First-principles data

## Al1 Ga2 N2 P1 (space group P3m1), (0001) in-plane biaxial strain of -1.5%
r2SCAN results
mean atomic volume: 13.4 A^3/atom

## Mo1 S7 Se1 Ti3 (space group P3m1), [11-20] axis strained uniaxially by +1.2%
PBE+D3(BJ) results
a: 3.275 Å
unit-cell parameter c: 23.62 Å
ρ_calc: 4.078 g/cm^3
⟨dNN⟩: 2.424 Å
shortest bond length from S to its first coordination sphere: 2.385 Å
d_max from S to its first coordination shell: 2.436 Å

## Ca1 Cd1 Cl4 (space group C2/m)
PBEsol+D3 results
remark: without LO-TO splitting
highest Γ-point phonon frequency: 272 cm^-1

## KLiO (space group I4/mmm)
PBEsol results
ρ_calc: 1.762 g/cm^3
⟨dNN⟩: 2.091 Å
a: 9.388 Å
unit-cell parameter c: 5.307 Å
average of the 2 shortest interatomic distances from the Li site: 1.783 Å

## Cd1 Mg1 O4 Zn2 (space group P3m1), P3m1 atomic arrangement with 30% mixed pairs
PBEsol results
ΔEf: -1.64 eV/atom

## C1 Ge1 Si14 (space group P3m1), [11-20] axis strained uniaxially by +0.8%
GFN1-xTB (tight binding) results
remark: doubtful: the cells may differ in a second way, such as a distortion that only some of them made, so their differences needn't come from the stated change
mean atomic volume: 20.7 A^3/atom

## Hf1 O8 Ti2 Zr1 (space group Pmm2)
PBE results
calculated lowest direct bandgap: 2.240 eV

## Se1 Te1 Ti1 (space group P-3m1)
RPBE results
near-Fermi-level density of states (DOS, window half-width ≈ 0.2 eV): 0.440 states/eV per atom

## Ba1 Ca1 Nb2 O6 (space group P4/mmm), (001) in-plane biaxial strain of -2%
PBEsol results
(001) out-of-plane strain: 1.301 %

## P1 Pb1 Sb1 Sn1 (space group R3m)
PET-MAD-S 1.6+D3(BJ) (machine-learned potential) results
frequency of the lowest Γ-point optical mode (negative values denote imaginary frequencies): 29.86 cm^-1

## As1 In2 Sb1 (space group P-4m2)
PBEsol results
bulk modulus K: 48 GPa

## Ge4 Mn4 Tm3 (space group Immm)
PBE results
remark: 4f levels left out
calculated k-mesh bandgap (can be wider than the actual bandgap, values under 0.1 eV given as 0): 0.00 eV